DFT results

* PdNi2Sn4 (space group R-3m, No. 166), at 12 GPa: PBEsol density of states N(E) averaged over approximately E_F ± 0.2 eV 0.305 states/eV per atom